Computed values

According to r2SCAN meta-GGA, a Hf atom (bonded to 7 O at 2.04 to 2.25 Å; 3.4 Å into the amorphous HfO2 from the electrode's outer plane) in a stack of TiN(001)/a-HfO$_2$/TiN(001) (+5.2 O/nm²) (remark: one small model of the interface; the stack has a lower, rebuilt form) has a Bader charge of Hf (ground state) of 2.72 e and a gain of electrons on the atom with a core hole (in the bands within about 1 eV of the Fermi level) of 0.09.
At the PBEsol + dilute-defect thermodynamics level, rhombohedral CaSi$_2$ in R$\bar{3}$m, #166 (off-stoichiometric, +0.2 at.% Ca) (remark: the same calculation in r2SCAN missed its lab check on diffusion in compounds) shows an effective activation energy at 300 °C of diffusion by the Ca vacancy, formation plus migration (in the basal plane) of 3.74 eV, an effective activation energy at 300 °C of diffusion by the Si vacancy, formation plus migration (in the basal plane) of 0.35 eV, an effective activation energy at 300 °C of diffusion by the divacancy, formation plus migration (in the basal plane) of 3.58 eV, an effective activation energy at 300 °C of diffusion by the Ca interstitial, formation plus migration (in the basal plane) of 2.65 eV and an effective activation energy at 300 °C of diffusion by the Si interstitial, formation plus migration (in the basal plane) of 2.61 eV.
According to r²SCAN-D4//ωB97X-D3(BJ), gaseous SbH2(tBu) (name: (tert-butyl)dihydridoantimony) (remark: not checked against measurements) has a vertical ionization energy of 8.50 eV and an adiabatic ionization energy of 8.05 eV.
According to DFT (PBEsol), antisite mixing between the sublattices of orthorhombic NiAl$_3$ in Pnma, #62 (S$_{LRO}$ = 0.75, versus 1 for the ordered crystal and 0 for random site occupancy) has a root-mean-square displacement of the atoms from their lattice sites of 0.30 Å and a largest principal strain against the perfect crystal at equal volume (in any cell, uncertain by up to 2 points) of 1.4 %.
According to rev-vdW-DF2, CH$_3$C* + O* -> CH$_2$C* + OH* on Rh (111) has a C-H distance in the transition state (breaking bond) of 1.54 Å, a H-O distance in the transition state (forming bond) of 1.16 Å, a magnitude of the transition state's imaginary frequency (rigid slab) of 1225 cm-1, a net Bader charge on the adsorbate in the transition state of -0.82 e and a zero-point correction to the forward barrier of -0.17 eV.
According to r²SCAN+rVV10, a freestanding polar orthorhombic (Pmn2_1) HfO$_2$ (011) slab with 2 cation layers (indices referred to a 3.4 × 5.1 × 3.8 Å cell, clean surfaces, faces labeled by the as-cut polarization) (remark: not checked against measurements; the film left that phase as it relaxed, and what it became depends on the search) has an effective coordination number in cation layer 1 (counted from the polarization's positive face) of 5.8 and an effective coordination number in cation layer 2 (counted from the polarization's positive face) of 5.8.
At the r²SCAN + Landauer transport level, B solute at the Cu Σ5(210)[001] STGB (fcc) (interstitial, 3.5 solute atoms/nm²) (remark: this method missed its lab check on pure metals' clean boundaries; may not be converged) shows a specific resistance added to the clean boundary's of 0.15 fΩ m², a specific resistance of 0.291 fΩ m², a mean electron reflection probability of 25.2 % and a Landauer conductance per area of 0.8657 ×10¹⁵ S/m².
At the HSE06-D3(BJ)//r²SCAN+rVV10 with a CCSD(T) cluster correction level, the etch step (*Si)2(*SiF)SiF + MeOH(g) → (*Si)2(*SiF)Si(OCH3) + HF(g) (MeOH replacing F) on Si(100)-2×1 with the dangling bond of every dimer atom saturated by one F (periodic slab with a lateral area of 1.18 nm²) (remark: r2SCAN+rVV10 missed its lab check on barriers) shows an activation barrier (from the adsorbed state) of 0.96 eV, a transition-state energy (relative to the separated reactants) of 0.47 eV, a reverse barrier (from the adsorbed products) of 0.85 eV and an overall barrier (largest rise from any state to a later one, desorption included) of 0.96 eV.
According to r2SCAN meta-GGA, Au in Fm-3m (in tension along [100], other stresses relaxed) (remark: past the first instability in r2SCAN) has a lowest phonon frequency (over a small supercell's wavevectors without the translations, negative if imaginary, at 10% tensile strain) of 0.72 THz, a lowest phonon frequency (over a small supercell's wavevectors without the translations, negative if imaginary, at 17.5% tensile strain) of -0.59 THz and a lowest phonon frequency (over a small supercell's wavevectors without the translations, negative if imaginary, at 27.5% tensile strain) of -1.46 THz.
At the HSE06-D3(BJ)//r²SCAN+rVV10 level, HfCl4 adsorbed on a full inhibitor layer of dichlorodimethylsilane (bound by SiMe2Cl2 + H* → SiC2H6Cl* + HCl; 2.6 per nm²), less one molecule per cell, on amorphous Si$_3$N$_4$ surface with 4.3 NH$_2$ nm⁻² and 4.3 NH nm⁻² (lateral cell area: 1.16 nm²) (remark: not checked against measurements; one patch of a glass that a learned potential made; the slab has a lower form) shows a molecular adsorption energy (negative if bound) of -1.93 eV.
According to harmonic transition-state theory on rev-vdW-DF2, loss of one Cl atom from adsorbed Ti(CH$_3$)Cl$_2$ to the surface, forming Ti(CH$_3$)Cl* and Cl*, on Al-terminated Al$_3$Ti(110) (remark: this method missed its lab check on barriers; no saddle was found on the path) has a log10 of the forward rate constant in s⁻¹ (200 °C) of 9.8, a log10 of the forward rate constant in s⁻¹ (300 °C) of 10.6, a log10 of the forward rate constant in s⁻¹ (400 °C) of 11.1 and a log10 of the backward rate constant in s⁻¹ (300 °C, per site at unit coverages) of 13.1.
According to r2SCAN meta-GGA, (01$\bar{1}$2) cleavage of hexagonal Ru in P6$_3$/mmc, #194 (interlayer spacing 0.53 Å at the cleavage plane) has a traction (at a rigid opening of 0.15 Å) of 25.0 GPa, a traction (at a rigid opening of 0.3 Å) of 37.6 GPa, a traction (at a rigid opening of 0.45 Å) of 42.4 GPa, a traction (at a rigid opening of 0.53 Å) of 43.0 GPa, a traction (at a rigid opening of 0.6 Å) of 42.7 GPa and a traction (at a rigid opening of 0.8 Å) of 39.7 GPa.
At the HSE06 on r²SCAN geometries level, a Zn atom (bonded to 5 O; 3.47 Å from the defect) at interstitial H (charge -1; as H on metal; nearest metals Zn at 1.8 Å, In at 1.9 Å, Zn at 2.5 Å, Ga at 2.8 Å and In at 3.1 Å) in reduced-density amorphous InGaZnO$_4$ (ρ = 5.53 g cm⁻³) (remark: such values missed their lab check; a learned potential made the glass; usually not the lowest form at this charge) shows a quadrupole coupling C_Q of ⁶⁷Zn of -15.3 MHz.
At the PBEsol + non-self-consistent spin-orbit coupling on rescaled r²SCAN geometries level, TaN in P-6m2 (remark: not checked against measurements) shows a bulk ballistic conductance per area at 300 K (along [10-10]) of 0.0190 ×10¹⁵ S/m².
At the LAK on r²SCAN geometries level, an O atom (bonded to 3 Ga at 1.84 to 1.97 Å) in a-Ga$_2$O$_3$ (defect-free quenched configuration #4) (remark: such values missed their lab check; a learned potential made the glass) shows a quadrupole coupling C_Q of ¹⁷O of 4.29 MHz.
According to r²SCAN+rVV10//rev-vdW-DF2, the breakdown of surface-bound Al(CH3CH(CH3)O)Cl2 into AlCl2 and CH3CH(CH3)O adsorbates on the aluminum-terminated (110) face of γ-phase TiAl (remark: this method puts whole depositions too far uphill; the slab's lower magnetic state isn't used) has a reaction energy (each species adsorbed separately) of 0.48 eV.
According to ωB97M-V//ωB97X-D3(BJ), the gas-phase dissociative ionization e⁻ + InMe2(SiCl3) → InMe(SiCl3)⁺ + CH3 + 2 e⁻ (remark: not checked against measurements) has a thermochemical threshold energy at 0 K of 9.03 eV.
At the DFT (PBEsol) level, a 3-atom Bi cluster on monolayer WSe2 (unreacted with the surface) (remark: the same calculation in r2SCAN+rVV10 missed its lab check) shows an energy of the heaped or upright form less the flat-lying form of 0.22 eV.
According to r²SCAN+rVV10, the reaction Ge2H6(g) → GeH3* + GeH3* (dissociative adsorption; the two halves go to facing atoms of two dimer rows) at whichever two nearby dimer atoms give the lowest path (bare Ge and bare Ge) on clean Si(001)-2×1 capped by two atomic layers of Ge (2.36 nm² slab cell) has a zero-point correction to the activation barrier (from the adsorbed state) of 0.01 eV, a zero-point correction to the transition-state energy (relative to the separated reactants) of 0.01 eV, a zero-point correction to the adsorption energy before reaction of 0.00 eV and a zero-point correction to the reaction energy (from the separated reactants to the product) of 0.03 eV.
According to r²SCAN + a Boltzmann size-effect model, rock-salt TiC in Fm$\bar{3}$m, #225 (orientation-averaged, single crystal, diffuse surface scattering (p = 0)) (remark: not checked against measurements; its bulk resistivity comes from a calculation that missed its lab check) has a square-wire resistivity at 295 K (5 nm wide) of 58.4 μΩ cm, a square-wire resistivity at 295 K (10 nm wide) of 35.1 μΩ cm, a square-wire resistivity at 295 K (20 nm wide) of 23.1 μΩ cm and a square-wire resistivity at 295 K (50 nm wide) of 15.9 μΩ cm.
According to HSE06 hybrid DFT, the fluorine-on-oxygen substitutional defect in amorphous indium-gallium-zinc oxide (In:Ga:Zn molar ratio of 2:1:2) (O site with Zn–O = 2.01 Å and In–O = 2.08, 2.19, 2.24 Å before defect formation) (remark: a learned potential made the glass; not checked against measurements; one site in one model) has a reaction energy of filling the O vacancy (negative if favourable) (from ½F2, charge 0 when empty and +1 when filled, Fermi level at the conduction band minimum) of -4.03 eV and a reaction energy of filling the O vacancy (negative if favourable) (from ½F2, charge +2 when empty and +1 when filled, Fermi level at the conduction band minimum) of -5.34 eV.
At the PBEsol + Boltzmann transport with a constant relaxation time level, paolovite (SnPd$_2$) (r2SCAN-relaxed structure, b < a < c) (remark: the same calculation in r2SCAN missed its lab check on Hall coefficients for a constant mean free path; a component's sign depends on the scattering that is assumed) shows an ordinary weak-field Hall coefficient at 295 K (negative if electron-like) (field along a) of 0.934 ×10⁻¹⁰ m³/C, an ordinary weak-field Hall coefficient at 295 K (negative if electron-like) (field along b) of -3.06 ×10⁻¹⁰ m³/C, an ordinary weak-field Hall coefficient at 295 K (negative if electron-like) (field along c) of 2.10 ×10⁻¹⁰ m³/C and an ordinary weak-field Hall coefficient at 295 K (negative if electron-like) (averaged over directions) of -0.008 ×10⁻¹⁰ m³/C.
At the rev-vdW-DF2//r²SCAN+rVV10 level, the reaction Mg(C5H5)2(g) + H* → MgC5H5* + C5H6(g) (exchange with a surface group; the molecule's C atom bonds to the surface group's H atom, and the rest of the molecule stays on the surface) at a surface Ga atom on H-terminated In$_{0.25}$Ga$_{0.75}$N(0001) (0.75 ML H coverage, 1.11 nm² surface cell) (remark: not checked against measurements; one random arrangement of the alloy) shows an adsorption energy before reaction (negative if bound) of -0.84 eV, a reaction energy (from the separated reactants to the separated products) of 0.47 eV, a reaction energy (from the separated reactants to the adsorbed products, before desorption) of -0.22 eV and a desorption energy of the gaseous product of 0.69 eV.
According to CCSD(T)//ωB97X-D3(BJ), the gas-phase oxidative addition Ir(acac) + H2O → IrH(acac)(OH) (acac: acetylacetonate) (remark: the same calculation in ωB97M-V missed its lab check on transition metals' reaction enthalpies) has a reaction enthalpy at 298 K of -176.2 kJ/mol.